First-principles data

[LAK ΔSCF on r2SCAN geometries] amorphous InGaZnO4 of low density (4.75 g/cm³), defect-free, quenched sample 7 (remark: such values missed their lab check; a learned potential made the glass): Δ[EB(O 1s) − EB(In 3d)] (mean binding energies, relative to crystalline In2O3) = 0.21 eV, shift of the average ΔBE (O 1s − Ga 2p) from its value in crystalline β-Ga2O3 = -0.18 eV, Δ[EB(O 1s) − EB(Zn 2p)] (mean binding energies, relative to crystalline ZnO) = -0.37 eV